formula & case & method & remark & result \\
\hline
the reaction O2* → 2 O* on Ru(10-15) precovered with 2.4 Me-amd per nm² & 1.69 nm² cell, Me-amd: N,N'-dimethylacetamidinate & harmonic transition-state theory on RPBE//rev-vdW-DF2 & an adsorbed state may be short-lived; it may split as it lands & log10(k$_f$/s⁻¹) at 200 °C 13.0; log10(k$_f$/s⁻¹) at 300 °C 13.0; log10(k$_f$/s⁻¹) at 400 °C 13.0 \\
aqueous cleavage of the Si-As bond of SiH2(OH)-AsH2 (a cluster model of arsenic-doped silicon) by OH⁻ with N(CH3)4⁺ & 3 further explicit waters, etchant at 1 mol/L, its parts already together, associative path & ωB97M-V/C-PCM//B3LYP-D4 & this method missed its lab check; in ωB97M-V/SMD it lies below a neighboring minimum, so is no barrier from that side & relative free energy of TS2 at 25 °C (Si-As cleavage, separated reactants taken as zero) -32.0 kJ mol⁻¹ \\
bixbyite Y$_2$O$_3$ & oxygen–zirconium complex (O$_{\mathrm{i}}$–Zr$_{\mathrm{Y}}$), charge 0, spin 1/2, on the Y site with 6 O at a mean 2.28 Å, about C1 symmetry, nucleus: O with 1 Zr at 2.15 Å and 3 Y at 2.22 to 2.34 Å, 2.51 Å from the atom with the most spin & PBEsol on HSE06 geometries & this charge is never the stable one & ¹⁷O A$_{iso}$ -3.38 MHz; ¹⁷O anisotropic hfi parameter (A∥ − a)/2 -5.28 MHz; ¹⁷O nuclear quadrupole coupling e²Qq/h -1.59 MHz; atomic spin population (Voronoi partitioning) 0.031 electrons \\
Ni(PF$_3$)$_4$* → Ni(PF$_3$)$_3$* + PF$_3$* on Ni/Si-terminated NiSi(111) with 13.0 Si/nm² preadsorbed & 1.54 nm² cell & harmonic transition-state theory on rev-vdW-DF2 & this method missed its lab check on clean surfaces' barriers; the surface itself rearranges; the search may have missed a lower arrangement of the layer & log10 of the reactive sticking coefficient at 300 °C -6.2 \\
H$_2$* → 2 H* on aluminum/iridium-terminated IrAl(110) precovered with 8.8 chlorine atoms per square nanometre & 1.02 nm² cell & harmonic transition-state theory on RPBE//rev-vdW-DF2 & the surface itself rearranges; the barrier may be too low, as DFT didn't follow the whole path & log10 of the reverse reaction rate per site in s⁻¹ at unit coverages and 300 °C -4.9 \\
one H2 molecule on free-standing graphene with a divacancy whose 4 rim atoms each carry one H & - & transition-state theory on HSE06-D3(BJ) on r2SCAN+rVV10 geometries & not checked against measurements; rough, by a factor of ten or more; no tunnelling & log10 of the permeation rate per pore in s⁻¹ from the gas at 1 bar and 25 °C -39.3; log10 of the permeation rate per pore in s⁻¹ from the gas at 1 bar and 400 °C -13.5 \\
In_i at the a-SiO$_2$/a-InGaZnO$_4$ interface (model no. 2) & 3.7 Å into the amorphous SiO2 from interface 2, bonded to 4 O at charge +3, bonded to 1 O at charge +1 & HSE06 & one site in one model; a metastable level; includes a wider rearrangement of the stack; not converged with the cell's size; this method missed its lab check & (+2/+1) charge transition level above the a-InGaZnO$_4$ VBM 2.04 eV; depth of the (+2/+1) defect level below the conduction band edge of amorphous InGaZnO$_4$ 0.58 eV; (+2/+1) charge transition level above the a-SiO$_2$ VBM 2.97 eV; depth of the (+2/+1) defect level below the conduction band edge of amorphous SiO$_2$ 4.50 eV \\
amorphous mixed oxide of indium, gallium and zinc in the atomic proportions 2:1:1 & Zn atom (bonded to 4 O; 3.54 Å from the defect) at an O vacancy (charge 0; the missing O was bonded to 2 In, 1 Ga and 1 Zn; nearest metals Ga at 2.2 Å, Zn at 2.2 Å, In at 2.3 Å, In at 2.6 Å and In at 3.0 Å) & HSE06 on r2SCAN geometries & such values missed their lab check; a learned potential made the glass; includes a lasting rearrangement of the glass & ⁶⁷Zn quadrupole coupling constant (C_Q) 19.1 MHz \\